Simulation summary

Formula  Space group  System  Theory  Result
NbRu5CoAl5  I-4m2, No. 119  external pressure of 3 GPa  GGA-PBEsol  theoretical band-gap energy 0.00 eV
Nb5Ni2  I4/mmm  -  GGA-PBEsol  bulk modulus B0 194 GPa
TaAl8  I4/mmm, No. 139  -  MS2  theoretical band-gap energy 0.00 eV
NaCdVO4  Cmcm, No. 63  -  r²SCAN  theoretical band gap on the k-point mesh, which may exceed the true gap (0 if below 0.1 eV) 3.32 eV
Ti5CrMn6  Immm  -  MACE-MPA-0 (machine-learned potential)  bulk modulus B0 175 GPa
BaPb2P2O8  R3m  -  GGA-PBEsol  heat of formation -2.32 eV/atom
Sn3Pb3C4Ge2  Pmm2, No. 25  -  r²SCAN  heat of formation 0.90 eV/atom
La2PbI2  R-3m, No. 166  -  HSE06+D3  unit-cell parameter a 4.653 Å; c lattice constant 32.74 Å; density 5.995 g cm⁻³; ⟨dNN⟩ 3.263 Å; minimum first-shell coordination distance d_min of La 3.229 Å; largest La–ligand distance in the first coordination shell 3.314 Å